DFT results

[DFT (r2SCAN)] gallium(III) fluoride (GaF3) in R-3c, species: F2: energy to give off F2 = 7.74 eV per molecule, mass that the first step gives off as F2 = 45 %
[DFT (r2SCAN)] Cs2Hg2S3 in Amm2: density = 4.52 g/cm³, energy above competing phases = 46 meV/atom, cohesive energy = 2.39 eV/atom
[DFT (r2SCAN)] GaZrO4 in C2/m: volume = 12.4 Å³ per atom
[DFT (r2SCAN)] Na3RuO4 in P2/c: shear modulus = 51 GPa, Young's modulus = 127 GPa